Simulation summary

## zinc-blende GeSi in F-43m, Sr on Si's site, ordered model, neutral, Sr relaxed off the site, like an interstitial beside a vacancy
r2SCAN + T-matrix and Boltzmann transport results
remark: this method missed its lab check; rough, as its electronic state depends on the k-points; the real, disordered material conducts heat much less well; rough, as an atom is too loosely held to be harmonic; sensitive to a small gap between the defect's levels
lattice thermal conductivity at 300 K (1e17 defects/cm³): 126 W/(m K)
lattice thermal conductivity at 300 K (1e18 defects/cm³): 116 W/(m K)
lattice thermal conductivity at 300 K (1e19 defects/cm³): 74.0 W/(m K)
lattice thermal conductivity at 300 K (1e20 defects/cm³): 26.7 W/(m K)

## baddeleyite-type HfO2, interstitial P (P_{i}), charge +3, no free-carrier scattering, 1e20 defects/cm³, averaged over directions
PBEsol (partly with r2SCAN force constants) + T-matrix and Boltzmann transport results
remark: the same calculation in r2SCAN missed its lab check on dopants that give free carriers; the defect's scattering is probably a little low; the host's anharmonic force constants fit less well than usual
lattice thermal conductivity at 300 K (with only the defect's force-constant change, as if it had no mass): 9.78 W/(m K)

## zincblende CSi, F replacing C (FC), charge +2, 1 unpaired electron, no free-carrier scattering, 1e20 defects/cm³
r2SCAN + T-matrix and Boltzmann transport results
remark: this method missed its lab check on dopants that give free carriers; the defect's scattering is probably a little low; leaves out scattering by the defect's spin or reorientation; may not be converged in the phonon mesh; rough, as an atom is too loosely held to be harmonic
lattice thermal conductivity at 300 K (free paths limited by boundaries to 20 nm): 29.3 W/(m K)
lattice thermal conductivity at 300 K (free paths limited by boundaries to 100 nm): 62.0 W/(m K)
lattice thermal conductivity at 300 K (free paths limited by boundaries to 1000 nm): 97.5 W/(m K)

## ZnInGaO4 (zinc indium gallium oxide) in R3m, #160, zinc vacancies, ordered model, charge -2, no free-carrier scattering, 1e20 defects/cm³
r2SCAN + T-matrix and Boltzmann transport results
remark: this method missed its lab check on dopants that give free carriers; the defect's scattering is probably a little low; the real, disordered material conducts heat much less well; a lower structure may have been missed; this charge state may not be the stable one
lattice thermal conductivity at 300 K (along c): 13.9 W/(m K)

## rutile O2Sn, As replacing O (AsO), charge +3, As relaxed off the site, like an interstitial beside a vacancy, no free-carrier scattering, 1e20 defects/cm³
PBEsol (partly with r2SCAN force constants) + T-matrix and Boltzmann transport results
remark: the same calculation in r2SCAN missed its lab check on dopants that give free carriers; the defect's scattering is probably a little low
lattice thermal conductivity at 300 K (perpendicular to c): 15.0 W/(m K)
lattice thermal conductivity at 300 K (along c): 22.2 W/(m K)

## wurtzite BeO in P63mc, #186, P replacing Be (PBe), charge +1, no free-carrier scattering, averaged over directions
PBEsol (partly with r2SCAN force constants) + T-matrix and Boltzmann transport results
remark: the same calculation in r2SCAN missed its lab check on dopants that give free carriers; the defect's scattering is probably a little low; from a small supercell, whose images affect the defect strongly; rough, as an atom is too loosely held to be harmonic
lattice thermal conductivity at 300 K (1e17 defects/cm³): 369 W/(m K)
lattice thermal conductivity at 300 K (1e18 defects/cm³): 357 W/(m K)
lattice thermal conductivity at 300 K (1e19 defects/cm³): 292 W/(m K)
lattice thermal conductivity at 300 K (1e20 defects/cm³): 118 W/(m K)
lattice thermal conductivity at 300 K (1e21 defects/cm³): 23.5 W/(m K)

## β-Ga2O3 in C2/m, #12, C replacing O (CO), threefold (two tetrahedral Ga neighbors) O site, charge -1, 1 unpaired electron, no free-carrier scattering, 1e20 defects/cm³, averaged over directions
r2SCAN + T-matrix and Boltzmann transport results
remark: this method missed its lab check on dopants that give free carriers; the defect's scattering is probably a little low; leaves out scattering by the defect's spin or reorientation
lattice thermal conductivity at 300 K (free paths limited by boundaries to 20 nm): 5.81 W/(m K)
lattice thermal conductivity at 300 K (free paths limited by boundaries to 100 nm): 9.53 W/(m K)
lattice thermal conductivity at 300 K (free paths limited by boundaries to 1000 nm): 14.5 W/(m K)

## zincblende TeZn, P replacing Te (PTe), charge -1, no free-carrier scattering, 1e20 defects/cm³
HSE06 (partly with r2SCAN force constants) + T-matrix and Boltzmann transport results
remark: the same calculation in r2SCAN missed its lab check on dopants that give free carriers
lattice thermal conductivity at 300 K (with only the defect's mass change): 15.1 W/(m K)

## cubic AsIn in F-43m, #216, La replacing In (LaIn), neutral
PBEsol (partly with r2SCAN force constants) + T-matrix and Boltzmann transport results
remark: the same calculation in r2SCAN missed its lab check; from a small supercell, whose images affect the defect strongly; the host's gap nearly or wholly closes in this functional
lattice thermal conductivity at 300 K (1e17 defects/cm³): 20.6 W/(m K)
lattice thermal conductivity at 300 K (1e18 defects/cm³): 19.5 W/(m K)
lattice thermal conductivity at 300 K (1e19 defects/cm³): 15.1 W/(m K)
lattice thermal conductivity at 300 K (1e20 defects/cm³): 8.51 W/(m K)
lattice thermal conductivity at 300 K (1e21 defects/cm³): 3.88 W/(m K)

## monoclinic O2Zr, interstitial Fe (Fe_{i}), charge +3, 3 unpaired electrons, no free-carrier scattering, 1e20 defects/cm³, axes a < b < c
r2SCAN + T-matrix and Boltzmann transport results
remark: this method missed its lab check on dopants that give free carriers; the defect's scattering is probably a little low; leaves out scattering by the defect's spin or reorientation; the host's anharmonic force constants fit less well than usual
lattice thermal conductivity at 300 K (along a): 8.65 W/(m K)
lattice thermal conductivity at 300 K (along b): 9.84 W/(m K)
lattice thermal conductivity at 300 K (perpendicular to a and b): 7.68 W/(m K)

## wurtzite GaN, Nb replacing Ga (NbGa), charge +1, 1 unpaired electron, no free-carrier scattering, averaged over directions
HSE06 (partly with r2SCAN force constants) + T-matrix and Boltzmann transport results
remark: the same calculation in r2SCAN missed its lab check on dopants that give free carriers; the defect's scattering is probably a little low; leaves out scattering by the defect's spin or reorientation; from a small supercell, whose images affect the defect strongly
lattice thermal conductivity at 300 K (1e17 defects/cm³): 238 W/(m K)
lattice thermal conductivity at 300 K (1e18 defects/cm³): 231 W/(m K)
lattice thermal conductivity at 300 K (1e19 defects/cm³): 194 W/(m K)
lattice thermal conductivity at 300 K (1e20 defects/cm³): 106 W/(m K)
lattice thermal conductivity at 300 K (1e21 defects/cm³): 32.8 W/(m K)

## Ge-I, substitutional Ni dopant (NiGe), neutral, 1e20 defects/cm³
PBEsol (partly with r2SCAN force constants) + T-matrix and Boltzmann transport results
remark: the same calculation in r2SCAN missed its lab check; rough, as its electronic state depends on the k-points; the host's gap nearly or wholly closes in this functional; rough, as an atom is too loosely held to be harmonic; the force constants are rough
lattice thermal conductivity at 300 K (free paths limited by boundaries to 20 nm): 5.30 W/(m K)
lattice thermal conductivity at 300 K (free paths limited by boundaries to 100 nm): 9.28 W/(m K)
lattice thermal conductivity at 300 K (free paths limited by boundaries to 1000 nm): 12.8 W/(m K)

## sapphire (Al2O3), As replacing O (AsO), neutral, 1 unpaired electron, averaged over directions
HSE06 (partly with r2SCAN force constants) + T-matrix and Boltzmann transport results
remark: the same calculation in r2SCAN missed its lab check; leaves out scattering by the defect's spin or reorientation
lattice thermal conductivity at 300 K (1e17 defects/cm³): 37.3 W/(m K)
lattice thermal conductivity at 300 K (1e18 defects/cm³): 37.0 W/(m K)
lattice thermal conductivity at 300 K (1e19 defects/cm³): 34.8 W/(m K)
lattice thermal conductivity at 300 K (1e20 defects/cm³): 24.8 W/(m K)
lattice thermal conductivity at 300 K (1e21 defects/cm³): 11.2 W/(m K)

## zinc-blende AlP in F-43m, Cr on Al's site, charge +1, 2 unpaired electrons, no free-carrier scattering, 1e20 defects/cm³
PBEsol (partly with r2SCAN force constants) + T-matrix and Boltzmann transport results
remark: the same calculation in r2SCAN missed its lab check on dopants that give free carriers; the defect's scattering is probably a little low; leaves out scattering by the defect's spin or reorientation
lattice thermal conductivity at 300 K (free paths limited by boundaries to 20 nm): 9.81 W/(m K)
lattice thermal conductivity at 300 K (free paths limited by boundaries to 100 nm): 20.4 W/(m K)
lattice thermal conductivity at 300 K (free paths limited by boundaries to 1000 nm): 37.8 W/(m K)

## diamond cubic Si, substitutional Rh dopant (RhSi), neutral, 1 unpaired electron, 1e20 defects/cm³
PBEsol (partly with r2SCAN force constants) + T-matrix and Boltzmann transport results
remark: the same calculation in r2SCAN missed its lab check; leaves out scattering by the defect's spin or reorientation; rough, as its electronic state depends on the k-points
lattice thermal conductivity at 300 K (free paths limited by boundaries to 20 nm): 10.9 W/(m K)
lattice thermal conductivity at 300 K (free paths limited by boundaries to 100 nm): 18.7 W/(m K)
lattice thermal conductivity at 300 K (free paths limited by boundaries to 1000 nm): 25.5 W/(m K)

## AlSb in F-43m, P on Al's site, charge +1, 1 unpaired electron, no free-carrier scattering, 1e20 defects/cm³
r2SCAN + T-matrix and Boltzmann transport results
remark: this method missed its lab check on dopants that give free carriers; the defect's scattering is probably a little low; leaves out scattering by the defect's spin or reorientation
lattice thermal conductivity at 300 K (free paths limited by boundaries to 20 nm): 4.57 W/(m K)
lattice thermal conductivity at 300 K (free paths limited by boundaries to 100 nm): 9.61 W/(m K)
lattice thermal conductivity at 300 K (free paths limited by boundaries to 1000 nm): 16.8 W/(m K)

## diamond (C), substitutional Te dopant (TeC), charge +1, 1 unpaired electron, no free-carrier scattering
HSE06 (partly with r2SCAN force constants) + T-matrix and Boltzmann transport results
remark: the same calculation in r2SCAN missed its lab check on dopants that give free carriers; leaves out scattering by the defect's spin or reorientation; rough, as it's largely extrapolated to long waves; from a small supercell, whose images affect the defect strongly
lattice thermal conductivity at 300 K (1e21 defects/cm³): 70.8 W/(m K)

## wurtzite InN in P63mc, #186, W replacing In (WIn), charge +3, no free-carrier scattering, 1e20 defects/cm³
r2SCAN + T-matrix and Boltzmann transport results
remark: this method missed its lab check on dopants that give free carriers; the defect's scattering is probably a little low
lattice thermal conductivity at 300 K (perpendicular to c): 50.4 W/(m K)
lattice thermal conductivity at 300 K (along c): 52.1 W/(m K)

## bixbyite In2O3, B replacing In (BIn), C2-symmetric In site, charge +3, 1 unpaired electron, B relaxed off the site, no free-carrier scattering
r2SCAN + T-matrix and Boltzmann transport results
remark: this method missed its lab check on dopants that give free carriers; the defect's scattering is probably a little low; leaves out scattering by the defect's spin or reorientation
lattice thermal conductivity at 300 K (1e17 defects/cm³): 13.4 W/(m K)
lattice thermal conductivity at 300 K (1e18 defects/cm³): 13.4 W/(m K)
lattice thermal conductivity at 300 K (1e19 defects/cm³): 12.7 W/(m K)
lattice thermal conductivity at 300 K (1e20 defects/cm³): 9.66 W/(m K)

## periclase (MgO), interstitial As (As_{i}), charge -1, no free-carrier scattering, 1e20 defects/cm³
PBEsol (partly with r2SCAN force constants) + T-matrix and Boltzmann transport results
remark: the same calculation in r2SCAN missed its lab check on dopants that give free carriers; the defect's scattering is probably a little low
lattice thermal conductivity at 300 K (with only the defect's force-constant change, as if it had no mass): 28.7 W/(m K)

## zincblende AsGa in F-43m, #216, interstitial Cr (Cr_{i}), charge +1, 5 unpaired electrons, no free-carrier scattering, 1e20 defects/cm³
PBEsol (partly with r2SCAN force constants) + T-matrix and Boltzmann transport results
remark: the same calculation in r2SCAN missed its lab check on dopants that give free carriers; the defect's scattering is probably a little low; leaves out scattering by the defect's spin or reorientation
lattice thermal conductivity at 300 K (with only the defect's force-constant change, as if it had no mass): 25.6 W/(m K)

## wurtzite OZn, Co replacing Zn (CoZn), charge +1, 4 unpaired electrons, no free-carrier scattering, 1e20 defects/cm³, averaged over directions
HSE06 (partly with r2SCAN force constants) + T-matrix and Boltzmann transport results
remark: the same calculation in r2SCAN missed its lab check on dopants that give free carriers; leaves out scattering by the defect's spin or reorientation; the change in the bonds probably reaches beyond the atoms calculated
lattice thermal conductivity at 300 K (with only the defect's mass change): 54.0 W/(m K)

## β-N4Si3 in P63/m, #176, B replacing Si (BSi), neutral, 1 unpaired electron, 1e20 defects/cm³, averaged over directions
HSE06 (partly with r2SCAN force constants) + T-matrix and Boltzmann transport results
remark: the same calculation in r2SCAN missed its lab check; leaves out scattering by the defect's spin or reorientation; this method makes the pure crystal's conductivity far too high
lattice thermal conductivity at 300 K (free paths limited by boundaries to 20 nm): 20.6 W/(m K)
lattice thermal conductivity at 300 K (free paths limited by boundaries to 100 nm): 47.6 W/(m K)
lattice thermal conductivity at 300 K (free paths limited by boundaries to 1000 nm): 98.5 W/(m K)